DFT results

We ran vdW-DF-cx on Li2H2OS in Pm and found that its me* is 0.53 m_e. We ran PBE on HfSi2C3 in P3m1 and found that its me* is 0.78 m_e.